* tetragonal RbMgTlF$_4$ [I4mm, tetragonal]: DFT-PBEsol elastic Debye temperature θ$_D$ 224.9 K
* monoclinic Cu$_3$Sc$_2$InO$_6$ [C2/m, monoclinic]: DFT-HSE06 (remark: doubtful: it includes the strain energy of another functional's geometry) mixing energy relative to CuInO$_2$ and CuScO$_2$ in the R$\bar{3}$m structure 17.73 meV/atom